Calculated properties

With DFT (r2SCAN), we obtain for FeCo2Ge2 in Pmma a density of states within about 0.4 eV of the Fermi level of 0.640 states/eV per atom, a spin polarisation near the Fermi level of -28.91 % and a largest spin moment on one atom of 2.655 μB.
Calculations on a Co dopant on a Fe site (8-fold site) in Fe-Ni compound Fe₃Ni in P2/m, monoclinic (dopant: Co, 8.33%) with r²SCAN+rVV10 yield a density of states within about 0.4 eV of the Fermi level of 0.659 states/eV per atom, a spin polarisation near the Fermi level of -58.49 %, a net spin moment of the cell of 35.53 μB and a largest spin moment on one atom of 2.908 μB.
Calculations on the Zr-Ru-Zn compound Zr₂RuZn in P4/mmm, tetragonal with DFT (PBEsol) yield a density of states within about 0.4 eV of the Fermi level of 0.587 states/eV per atom.
With r²SCAN+D3(BJ)-ATM, we obtain for the Mg-Ga compound Mg₂Ga in P6₃/mmc, hexagonal a density of states within about 0.4 eV of the Fermi level of 0.373 states/eV per atom.
With DFT (PBEsol), we obtain for a vanadium dopant on a Nb site (site 2 of 2) in α-niobium hemicarbide in Pnma, orthorhombic (on 1 of 16 sublattice sites) a density of states within about 0.4 eV of the Fermi level of 0.498 states/eV per atom.
Calculations on a neutral Mg vacancy (site 1 of 5) in CaMg14Zr in P4/mmm (32-atom cell) with hybrid DFT (HSE06) yield a density of states within about 0.4 eV of the Fermi level of 0.484 states/eV per atom.
Calculations on Mn substituting for Nb (12-fold site) in Nb3B2 in P4/mbm (8.33% Mn) with DFT (r2SCAN) yield a density of states within about 0.4 eV of the Fermi level of 0.326 states/eV per atom.
With MGGAC, we obtain for Co4Cu3Ag3Al4 in P-1 a density of states within about 0.4 eV of the Fermi level of 0.554 states/eV per atom.
Calculations on a Sn dopant on a Bi site in BiTeSe₄ in P1̄, triclinic (on 1 of 6 sublattice sites) with r²SCAN+D3(BJ) yield a density of states within about 0.4 eV of the Fermi level of 0.419 states/eV per atom.
With DFT (r2SCAN), we obtain for a neutral interstitial N atom in Mg-Ga-Sn compound Mg₁₄GaSn in P6̄m2, hexagonal (periodic cell with 32 atoms) a density of states within about 0.4 eV of the Fermi level of 0.376 states/eV per atom.
With optB86b-vdW, we obtain for the Ru-In-Pb compound Ru₂In₃Pb in Fmmm, orthorhombic a density of states within about 0.4 eV of the Fermi level of 0.595 states/eV per atom.
With DFT (PBEsol), we obtain for a neutral Pt vacancy defect in Ru-Pt compound RuPt in P4/nmm, tetragonal (periodic cell with 36 atoms) a density of states within about 0.4 eV of the Fermi level of 0.975 states/eV per atom.
Calculations on a Pb dopant on a Sn site in Ba₂Ir₂BSn₂ in C2/m, monoclinic (on 1 of 8 sublattice sites) with vdW-DF3-opt1 yield a density of states within about 0.4 eV of the Fermi level of 0.438 states/eV per atom.
Calculations on an Au dopant on a Pt site in Cu3Au-type PtCu₃ (on 1 of 8 sublattice sites) with DFT (PBEsol) yield a density of states within about 0.4 eV of the Fermi level of 0.421 states/eV per atom.
With DFT (PBEsol), we obtain for Cd substituting for Pd in Pd2AuAl in P4/mmm (1 in 16) a density of states within about 0.4 eV of the Fermi level of 0.325 states/eV per atom.
With r²SCAN+SOC, we obtain for Zr6PdIn in Pm-3 a density of states within about 0.4 eV of the Fermi level of 1.016 states/eV per atom.